Relaxed structures from a DFT study of B on C's site at the perfect 60° dislocation in C (Fd-3m)

They can include metastable forms and reference structures, such as a clean host or a free molecule. Learned potentials proposed many of the starting structures, and made any amorphous part.

The defect in the dipole's cell (BC575, charge +1, net moment 0.3 μB), relaxed in r2SCAN:
576
Lattice="12.0139 -12.4428 -0.6618 14.2418 12.4428 0.4701 0 0 10.0687" pbc="T T T"
C 15.692 -0.236 -0.061
C 17.062 0.334 -0.084
C 12.979 -10.644 0.027
C 14.507 -10.138 0.044
C 10.179 -2.404 0.029
C 14.498 -2.343 0.02
C 11.557 -1.852 -0.01
C 15.929 -1.794 0.022
C 10.147 -10.104 0.062
C 10.252 -8.561 0.1
C 14.615 -8.586 0.076
C 11.711 -8.052 0.082
C 16.134 -8.091 0.109
C 11.746 -6.507 0.092
C 16.152 -6.507 0.114
C 8.887 -6.011 0.147
C 13.198 -5.988 0.082
C 8.873 -4.51 0.131
C 13.165 -4.432 0.065
C 17.614 -4.367 0.136
C 10.27 -3.951 0.08
C 14.606 -3.903 0.064
C 7.422 -2.122 0.141
C 7.453 -6.495 0.221
C 17.644 -5.977 0.154
C 19.117 -3.785 0.184
C 19.052 -2.161 0.165
C 7.206 -0.683 0.197
C 6.019 -4.047 0.325
C 20.808 -1.664 0.326
C 4.585 -4.478 0.392
C 6.042 -2.591 0.359
C 25.498 -0.263 0.434
C 21.149 -0.12 0.408
C 3.33 -1.87 0.522
C 22.679 0.311 0.451
C 22.927 1.861 0.549
C 3.57 -0.317 0.632
C 0.759 0.252 0.638
C 5.081 0.115 0.695
C 20.233 2.566 0.705
C 20.245 4.026 0.738
C 21.678 4.461 0.671
C 5.439 1.657 0.755
C 18.811 6.478 0.838
C 18.883 2.043 0.901
C 7.203 2.147 0.905
C 7.14 3.771 0.884
C 8.643 4.351 0.931
C 17.398 4.477 0.917
C 8.615 5.963 0.914
C 17.38 5.988 0.907
C 10.335 1.778 1.043
C 11.763 2.33 1.044
C 16.091 2.383 1.024
C 11.655 3.889 1
C 15.997 3.93 0.975
C 13.097 4.419 0.998
C 13.063 5.974 0.982
C 10.107 6.494 0.954
C 14.516 6.494 0.971
C 14.55 8.039 0.984
C 10.124 8.08 0.962
C 16.009 8.549 0.965
C 11.644 8.574 0.993
C 11.751 10.127 1.028
C 16.113 10.092 1.007
C 13.28 10.633 1.044
C 9.234 -0.342 1.145
C 10.588 0.22 1.13
C 14.709 1.836 1.068
C 13.52 -0.267 1.178
C 17.902 -0.146 1.246
C 14.916 0.276 1.162
C 19.106 0.638 1.222
C 10.814 -10.629 1.298
C 12.302 -10.119 1.297
C 12.413 -8.571 1.33
C 13.9 -8.06 1.335
C 13.931 -6.503 1.343
C 11 -4.454 1.34
C 15.371 -4.412 1.341
C 12.418 -3.92 1.314
C 12.313 -2.364 1.268
C 16.74 -2.291 1.324
C 9.448 -1.921 1.283
C 13.72 -1.828 1.252
C 9.564 -8.036 1.38
C 9.596 -6.516 1.392
C 18.394 -6.507 1.439
C 11.028 -5.994 1.357
C 15.407 -5.985 1.358
C 8.168 -4.052 1.417
C 16.84 -3.861 1.364
C 8.13 -2.585 1.359
C 18.224 -1.687 1.357
C 6.733 -6.006 1.52
C 6.738 -4.531 1.533
C 19.877 -4.322 1.477
C 21.408 -3.824 1.549
C 21.488 -2.25 1.587
C 23.086 -1.777 1.633
C 3.892 -3.945 1.688
C 3.96 -2.428 1.739
C 5.364 -2.014 1.701
C 23.328 -0.233 1.691
C 24.844 0.265 1.707
C 20.533 0.521 1.682
C 22.29 2.415 1.848
C 7.131 -0.624 1.897
C 5.662 -0.499 1.935
C 1.419 -0.277 1.888
C 2.941 0.223 1.911
C 20.872 2.005 1.891
C 22.366 3.933 1.893
C 3.175 1.765 1.963
C 4.771 2.236 2.01
C 4.852 3.811 2.041
C 19.53 4.505 2.048
C 6.383 4.307 2.11
C 19.529 5.985 2.061
C 7.865 6.493 2.147
C 8.038 1.679 2.227
C 18.167 2.479 2.228
C 9.421 3.849 2.219
C 18.118 3.993 2.164
C 10.889 4.399 2.241
C 15.261 4.44 2.234
C 10.853 5.972 2.225
C 15.234 5.98 2.22
C 12.33 6.491 2.239
C 16.666 6.503 2.182
C 12.36 8.048 2.25
C 16.697 8.022 2.199
C 8.342 0.148 2.302
C 12.54 1.814 2.327
C 16.834 1.886 2.298
C 9.52 2.28 2.259
C 13.947 2.351 2.309
C 13.843 3.906 2.262
C 13.848 8.559 2.254
C 13.96 10.107 2.29
C 15.45 10.618 2.29
C 11.349 -0.291 2.422
C 12.74 0.252 2.407
C 12.979 -10.643 2.544
C 14.499 -2.342 2.537
C 11.557 -1.853 2.511
C 15.932 -1.792 2.542
C 15.709 -0.237 2.465
C 17.096 0.337 2.461
C 10.15 -10.104 2.576
C 14.505 -10.137 2.561
C 10.254 -8.561 2.616
C 14.615 -8.585 2.593
C 11.712 -8.052 2.599
C 16.134 -8.09 2.626
C 11.747 -6.507 2.608
C 16.152 -6.506 2.631
C 13.198 -5.987 2.599
C 13.165 -4.432 2.581
C 10.271 -3.953 2.602
C 14.606 -3.902 2.581
C 10.181 -2.406 2.55
C 7.385 -2.043 2.57
C 7.452 -6.499 2.74
C 8.888 -6.016 2.673
C 17.644 -5.976 2.671
C 8.875 -4.517 2.659
C 17.616 -4.366 2.654
C 19.118 -3.787 2.702
C 19.059 -2.161 2.685
C 6.021 -4.027 2.836
C 20.801 -1.67 2.84
C 4.587 -4.466 2.906
C 6.04 -2.553 2.861
C 21.119 -0.126 2.912
C 3.337 -1.87 3.045
C 25.503 -0.263 2.952
C 22.678 0.311 2.956
C 22.932 1.861 3.064
C 3.595 -0.323 3.165
C 5.182 0.116 3.232
C 0.757 0.251 3.155
C 20.225 2.548 3.24
C 21.676 4.457 3.191
C 5.472 1.658 3.277
C 20.242 4.02 3.26
C 7.198 2.14 3.423
C 7.143 3.771 3.404
C 8.643 4.351 3.449
C 17.387 4.503 3.428
C 8.615 5.962 3.432
C 17.375 6.003 3.417
C 18.81 6.489 3.353
C 18.878 2.032 3.518
C 16.078 2.392 3.541
C 11.652 3.888 3.517
C 15.99 3.94 3.488
C 13.095 4.419 3.514
C 13.062 5.975 3.499
C 10.107 6.493 3.471
C 14.515 6.495 3.488
C 14.55 8.04 3.501
C 10.126 8.077 3.479
C 16.01 8.549 3.483
C 11.645 8.572 3.511
C 11.756 10.125 3.546
C 16.115 10.093 3.528
C 10.541 0.219 3.636
C 10.324 1.775 3.558
C 14.701 1.84 3.581
C 11.758 2.327 3.56
C 13.282 10.631 3.562
C 9.146 -0.363 3.653
C 13.516 -0.265 3.688
C 14.904 0.277 3.674
C 10.814 -10.629 3.815
C 12.302 -10.12 3.814
C 12.414 -8.571 3.848
C 12.419 -3.921 3.832
C 12.314 -2.365 3.784
C 16.736 -2.295 3.841
C 9.428 -1.907 3.792
C 13.719 -1.828 3.768
C 17.912 -0.163 3.801
C 13.9 -8.06 3.853
C 9.568 -8.036 3.897
C 9.599 -6.519 3.909
C 13.931 -6.503 3.861
C 11.029 -5.995 3.874
C 15.406 -5.986 3.876
C 11.002 -4.455 3.857
C 15.37 -4.413 3.859
C 8.149 -4.013 3.919
C 16.837 -3.863 3.882
C 8.094 -2.5 3.86
C 18.218 -1.695 3.877
C 18.394 -6.506 3.956
C 6.734 -5.997 4.032
C 6.734 -4.519 4.045
C 19.877 -4.321 3.995
C 21.409 -3.825 4.066
C 21.492 -2.251 4.102
C 23.088 -1.778 4.147
C 3.899 -3.94 4.206
C 5.408 -2.006 4.227
C 23.327 -0.234 4.203
C 24.844 0.264 4.222
C 20.604 0.492 4.186
C 19.128 0.612 4.196
C 3.981 -2.42 4.261
C 1.415 -0.276 4.4
C 2.932 0.223 4.421
C 20.899 2.008 4.403
C 22.305 2.419 4.364
C 22.372 3.936 4.41
C 5.758 -0.533 4.513
C 3.174 1.766 4.474
C 4.772 2.24 4.524
C 4.852 3.813 4.557
C 6.383 4.309 4.627
C 19.524 4.524 4.559
C 19.528 5.998 4.574
C 18.129 2.577 4.721
C 9.419 3.845 4.737
C 18.093 4.045 4.669
C 10.853 5.971 4.743
C 15.233 5.984 4.738
C 7.866 6.493 4.664
C 16.665 6.508 4.7
C 16.699 8.027 4.718
C 8.037 1.657 4.756
C 12.537 1.815 4.842
C 16.81 1.911 4.805
C 9.519 2.272 4.778
C 13.942 2.353 4.825
C 13.841 3.909 4.78
C 10.888 4.397 4.759
C 15.258 4.444 4.752
C 12.329 6.49 4.757
C 12.36 8.048 4.768
C 13.848 8.558 4.772
C 13.959 10.107 4.808
C 15.447 10.617 4.807
C 11.345 -0.291 4.932
C 8.394 0.106 4.89
C 12.736 0.253 4.915
C 11.555 -1.852 5.023
C 15.665 -0.232 4.965
C 17.02 0.33 4.951
C 12.98 -10.644 5.062
C 10.151 -10.104 5.096
C 14.508 -10.138 5.079
C 10.254 -8.561 5.134
C 14.616 -8.585 5.111
C 11.712 -8.052 5.117
C 16.134 -8.091 5.143
C 11.747 -6.507 5.126
C 16.152 -6.507 5.149
C 13.198 -5.987 5.116
C 13.164 -4.433 5.099
C 10.27 -3.95 5.114
C 14.604 -3.903 5.098
C 10.178 -2.404 5.063
C 14.494 -2.343 5.053
C 15.921 -1.791 5.055
C 8.888 -6.009 5.181
C 17.644 -5.976 5.189
C 8.873 -4.508 5.165
C 17.615 -4.366 5.171
C 19.118 -3.786 5.219
C 19.052 -2.16 5.198
C 7.423 -2.121 5.175
C 7.206 -0.682 5.232
C 7.454 -6.491 5.254
C 4.585 -4.472 5.426
C 6.019 -4.044 5.359
C 6.042 -2.589 5.394
C 20.82 -1.667 5.355
C 21.176 -0.125 5.422
C 25.5 -0.264 5.472
C 22.69 0.308 5.48
C 3.33 -1.869 5.557
C 22.935 1.86 5.582
C 3.57 -0.317 5.667
C 5.081 0.116 5.73
C 0.76 0.251 5.675
C 20.221 2.586 5.732
C 21.679 4.468 5.702
C 5.439 1.657 5.79
C 20.244 4.042 5.766
C 19.044 0.682 5.903
C 7.203 2.147 5.94
C 18.834 2.125 5.932
C 7.14 3.771 5.919
C 8.615 5.962 5.949
C 17.372 6.007 5.941
C 18.808 6.487 5.872
C 11.654 3.89 6.035
C 15.987 3.944 6.009
C 8.643 4.351 5.965
C 13.095 4.42 6.033
C 17.383 4.513 5.95
C 13.063 5.975 6.017
C 10.107 6.493 5.989
C 14.515 6.495 6.006
C 14.55 8.04 6.019
C 10.125 8.078 5.998
C 16.009 8.549 6
C 11.644 8.573 6.029
C 16.112 10.092 6.043
C 10.334 1.778 6.078
C 14.697 1.842 6.101
C 11.761 2.331 6.078
C 16.073 2.396 6.058
C 11.752 10.126 6.065
C 13.281 10.632 6.081
C 9.234 -0.342 6.18
C 13.51 -0.265 6.21
C 17.852 -0.113 6.237
C 10.587 0.221 6.165
C 14.898 0.279 6.192
C 10.813 -10.629 6.333
C 12.301 -10.119 6.332
C 12.417 -3.92 6.349
C 12.311 -2.364 6.302
C 9.448 -1.92 6.318
C 13.716 -1.827 6.285
C 12.413 -8.571 6.365
C 13.9 -8.06 6.37
C 9.564 -8.035 6.412
C 9.596 -6.515 6.425
C 13.931 -6.503 6.378
C 11.028 -5.994 6.391
C 15.407 -5.984 6.392
C 11 -4.454 6.374
C 15.371 -4.411 6.375
C 16.839 -3.859 6.397
C 8.13 -2.584 6.394
C 16.736 -2.285 6.355
C 18.216 -1.669 6.378
C 18.394 -6.508 6.473
C 19.875 -4.323 6.511
C 8.168 -4.05 6.451
C 6.735 -6.001 6.553
C 6.739 -4.528 6.567
C 21.406 -3.824 6.585
C 21.483 -2.247 6.622
C 20.494 0.532 6.629
C 3.892 -3.944 6.724
C 5.364 -2.014 6.736
C 23.082 -1.776 6.67
C 23.319 -0.233 6.727
C 24.841 0.266 6.745
C 3.96 -2.428 6.775
C 7.131 -0.624 6.933
C 1.419 -0.277 6.924
C 2.941 0.223 6.947
C 20.861 2.007 6.9
C 22.286 2.414 6.87
C 22.365 3.934 6.923
C 5.662 -0.499 6.97
C 3.175 1.765 6.998
C 4.771 2.236 7.045
C 4.852 3.811 7.076
C 6.382 4.306 7.144
C 19.528 4.52 7.076
C 19.529 5.994 7.093
C 18.15 2.536 7.216
C 18.103 4.026 7.184
C 7.865 6.492 7.181
C 16.664 6.507 7.222
C 16.696 8.024 7.238
C 8.342 0.148 7.337
C 8.038 1.679 7.262
C 16.824 1.905 7.321
C 9.52 2.28 7.294
C 13.944 2.353 7.345
C 9.421 3.849 7.254
C 13.841 3.908 7.299
C 10.889 4.399 7.276
C 15.259 4.443 7.272
C 10.853 5.972 7.261
C 15.233 5.983 7.257
C 12.33 6.491 7.275
C 12.36 8.048 7.286
C 13.848 8.558 7.29
C 13.959 10.107 7.327
C 15.45 10.617 7.326
C 12.739 0.253 7.443
C 12.538 1.815 7.363
C 11.557 -1.853 7.546
C 11.349 -0.29 7.459
C 15.693 -0.229 7.479
C 17.072 0.347 7.458
C 12.977 -10.643 7.579
C 10.144 -10.103 7.609
C 14.504 -10.137 7.596
C 10.251 -8.561 7.65
C 14.614 -8.585 7.628
C 11.711 -8.052 7.633
C 11.746 -6.507 7.643
C 13.198 -5.987 7.633
C 13.164 -4.432 7.616
C 10.272 -3.952 7.637
C 14.605 -3.902 7.614
C 10.181 -2.405 7.585
C 14.497 -2.341 7.569
C 7.385 -2.043 7.605
C 15.927 -1.789 7.57
C 16.133 -8.09 7.66
C 16.152 -6.507 7.665
C 8.89 -6.013 7.707
C 17.643 -5.977 7.705
C 8.876 -4.516 7.693
C 17.614 -4.367 7.687
C 19.114 -3.786 7.732
C 19.051 -2.16 7.714
C 7.455 -6.495 7.773
C 4.588 -4.467 7.943
C 6.022 -4.027 7.871
C 6.04 -2.553 7.896
C 20.776 -1.664 7.871
C 21.054 -0.118 7.927
C 25.499 -0.263 7.988
C 22.654 0.32 7.985
C 3.338 -1.87 8.08
C 22.919 1.862 8.093
C 3.595 -0.324 8.2
C 0.755 0.252 8.191
C 20.236 2.568 8.244
C 21.68 4.464 8.22
C 5.182 0.116 8.267
C 5.472 1.658 8.312
C 20.251 4.03 8.283
C 18.882 2.07 8.406
C 7.142 3.771 8.439
C 18.812 6.487 8.39
C 7.198 2.14 8.458
C 15.994 3.938 8.526
C 8.643 4.351 8.483
C 17.393 4.495 8.465
C 8.615 5.962 8.466
C 13.063 5.974 8.535
C 17.378 5.999 8.459
C 10.107 6.494 8.506
C 14.515 6.494 8.525
C 14.55 8.039 8.537
C 10.124 8.079 8.515
C 16.01 8.548 8.52
C 11.644 8.574 8.546
C 10.324 1.774 8.593
C 14.705 1.84 8.617
C 11.759 2.326 8.596
C 16.084 2.391 8.572
C 11.653 3.888 8.553
C 13.096 4.418 8.551
C 11.751 10.126 8.582
C 16.115 10.092 8.565
C 13.279 10.632 8.597
C 9.146 -0.363 8.688
C 13.522 -0.264 8.726
C 10.542 0.219 8.671
C 14.913 0.279 8.707
C 10.808 -10.629 8.849
C 12.299 -10.119 8.848
C 12.316 -2.364 8.819
C 9.429 -1.907 8.826
C 13.721 -1.827 8.803
C 17.858 -0.176 8.776
B 19.099 0.637 8.842
C 12.412 -8.571 8.882
C 13.899 -8.061 8.887
C 9.566 -8.036 8.931
C 9.598 -6.52 8.944
C 13.93 -6.504 8.895
C 11.029 -5.995 8.909
C 15.405 -5.987 8.91
C 11.003 -4.455 8.891
C 15.369 -4.415 8.892
C 12.419 -3.92 8.866
C 16.834 -3.867 8.915
C 8.094 -2.501 8.895
C 16.733 -2.303 8.873
C 18.202 -1.699 8.901
C 18.394 -6.506 8.99
C 19.875 -4.32 9.028
C 8.149 -4.014 8.954
C 6.735 -6.001 9.067
C 6.734 -4.522 9.079
C 21.404 -3.821 9.099
C 21.481 -2.242 9.136
C 3.9 -3.943 9.242
C 23.078 -1.773 9.181
C 23.305 -0.231 9.236
C 3.981 -2.422 9.296
C 5.408 -2.007 9.262
C 24.836 0.267 9.255
C 20.565 0.528 9.269
C 1.415 -0.276 9.434
C 20.884 2.013 9.433
C 22.295 2.42 9.396
C 22.37 3.935 9.443
C 5.758 -0.533 9.548
C 2.932 0.223 9.455
C 3.173 1.766 9.509
C 4.772 2.24 9.558
C 4.851 3.813 9.591
C 19.532 4.51 9.592
C 19.53 5.988 9.609
C 18.163 2.502 9.733
C 18.116 4.001 9.701
C 6.382 4.309 9.661
C 7.865 6.494 9.698
C 16.669 6.5 9.738
C 8.037 1.656 9.79
C 16.829 1.89 9.836
C 9.519 2.272 9.812
C 9.419 3.845 9.772
C 13.845 3.906 9.816
C 10.888 4.397 9.793
C 15.264 4.439 9.788
C 10.852 5.972 9.778
C 15.236 5.98 9.774
C 12.329 6.49 9.792
C 12.359 8.048 9.802
C 16.701 8.023 9.755
C 13.847 8.558 9.806
C 13.958 10.107 9.842
C 15.446 10.618 9.841
C 8.394 0.105 9.925
C 12.541 1.814 9.879
C 13.949 2.35 9.861
C 11.349 -0.292 9.968
C 12.742 0.252 9.951
